When a Zn atom (bonded to 4 O at 1.98 to 2.09 Å) in amorphous ternary oxide containing indium and zinc in a mole ratio of 1 to 1 (defect-free quenched configuration #6) is calculated with r2SCAN with semicore states (remark: such values missed their lab check; a learned potential made the glass), the QCC C_Q for Zn-67 is 26.6 MHz. When a Zn atom (bonded to 5 O; 2.68 Å from the defect) at an O vacancy (charge +2; the missing O was bonded to 4 Zn; nearest metals Zn at 1.9 Å, Zn at 2.2 Å, Zn at 2.4 Å, Zn at 2.7 Å and Zn at 2.9 Å) in amorphous mixed oxide of indium, gallium and zinc in the atomic proportions 1:1:2 is calculated with LAK on r2SCAN geometries (remark: such values missed their lab check; a learned potential made the glass), the QCC C_Q for Zn-67 is 15.0 MHz. We ran r2SCAN with semicore states on a Zn atom (bonded to 4 O at 1.93 to 2.01 Å) in amorphous Ga-Zn oxide (Ga:Zn = 1:5) (defect-free, quenched sample 6) (remark: such values missed their lab check; a learned potential made the glass) and found that its QCC C_Q for Zn-67 is -12.6 MHz. We ran LAK on r2SCAN geometries on a Zn atom (bonded to 4 O at 1.96 to 2.00 Å) in amorphous Ga-Zn oxide (Ga:Zn = 1:2) (defect-free, quenched sample 6) (remark: such values missed their lab check; a learned potential made the glass) and found that its QCC C_Q for Zn-67 is -10.9 MHz. We ran HSE06 on r2SCAN geometries on a Zn atom (bonded to 4 O; 3.35 Å from the defect) at interstitial H (charge -1; as H on metal; nearest metals In at 1.8 Å, In at 1.9 Å, Zn at 2.8 Å, Ga at 2.9 Å and Zn at 3.2 Å) in amorphous mixed oxide of indium, gallium and zinc in the atomic proportions 5:1:3 (remark: such values missed their lab check; a learned potential made the glass; usually not the lowest form at this charge) and found that its QCC C_Q for Zn-67 is -30.0 MHz. We ran HSE06 on r2SCAN geometries on a Zn atom (bonded to 4 O; 2.76 Å from the defect) at interstitial H (charge -1; as a hydroxyl; nearest metals Ga at 2.5 Å, In at 2.6 Å, In at 2.7 Å, Zn at 2.8 Å and In at 2.8 Å) in amorphous mixed oxide of indium, gallium and zinc in the atomic proportions 3:1:1 (remark: such values missed their lab check; a learned potential made the glass; it may ionize in a larger cell; metals trap two of the electrons, and in HSE06 such forms are almost never as stable as charge +1) and found that its QCC C_Q for Zn-67 is -20.8 MHz. When a Zn atom (bonded to 4 O; 2.34 Å from the defect) at interstitial H (charge +1; as a hydroxyl; nearest metals Zn at 2.3 Å, Zn at 2.3 Å, In at 2.5 Å, In at 2.6 Å and In at 2.7 Å) in amorphous ternary oxide containing indium and zinc in a mole ratio of 5 to 1 is calculated with LAK on r2SCAN geometries (remark: such values missed their lab check; a learned potential made the glass), the QCC C_Q for Zn-67 is 17.3 MHz. We ran LAK on r2SCAN geometries on a Zn atom (bonded to 4 O; to 5 O without the defect; 3.41 Å from the defect) at an O vacancy (charge +2; the missing O was bonded to 2 Ga and 1 Zn; nearest metals Ga at 1.4 Å, Zn at 2.2 Å, Ga at 2.5 Å, Zn at 2.7 Å and Zn at 2.8 Å) in amorphous mixed oxide of indium, gallium and zinc in the atomic proportions 2:1:3 (remark: such values missed their lab check; a learned potential made the glass; includes a lasting rearrangement of the glass) and found that its QCC C_Q for Zn-67 is 28.9 MHz. We ran r2SCAN with semicore states on a Zn atom (bonded to 4 O at 1.88 to 2.31 Å) in amorphous In-Ga-Zn oxide (In:Ga:Zn = 2:3:1) (defect-free, quenched sample 5) (remark: such values missed their lab check; a learned potential made the glass) and found that its QCC C_Q for Zn-67 is 38.4 MHz. We ran r2SCAN on a Zn atom (bonded to 5 O; 2.70 Å from the defect) at interstitial H (charge -1; as a hydroxyl; nearest metals Zn at 2.6 Å, Zn at 2.6 Å, Zn at 2.6 Å, Ga at 2.7 Å and Zn at 2.7 Å) in amorphous mixed oxide of indium, gallium and zinc in the atomic proportions 1:3:6 (remark: such values missed their lab check; a learned potential made the glass; metals trap two of the electrons, and in HSE06 such forms are almost never as stable as charge +1; includes a lasting rearrangement of the glass) and found that its QCC C_Q for Zn-67 is -14.1 MHz and its asymmetry parameter η of the electric field gradient tensor is 0.48. We ran LAK on r2SCAN geometries on a Zn atom (bonded to 4 O; 3.46 Å from the defect) at interstitial H (charge -1; as H on metal; nearest metals Zn at 1.6 Å, Zn at 1.7 Å, Ga at 2.8 Å, Ga at 3.3 Å and Zn at 3.4 Å) in amorphous ternary oxide containing gallium and zinc in a mole ratio of 1 to 1 (remark: such values missed their lab check; a learned potential made the glass; usually not the lowest form at this charge; includes a lasting rearrangement of the glass) and found that its QCC C_Q for Zn-67 is 24.6 MHz. When a Zn atom (bonded to 3 O; 3.90 Å from the defect) at interstitial H (charge +1; as a hydroxyl; nearest metals Zn at 2.2 Å, Zn at 2.4 Å, Zn at 2.4 Å, Zn at 2.7 Å and In at 2.7 Å) in amorphous ternary oxide containing indium and zinc in a mole ratio of 1 to 5 is calculated with HSE06 on r2SCAN geometries (remark: such values missed their lab check; a learned potential made the glass; includes a lasting rearrangement of the glass), the QCC C_Q for Zn-67 is 52.1 MHz.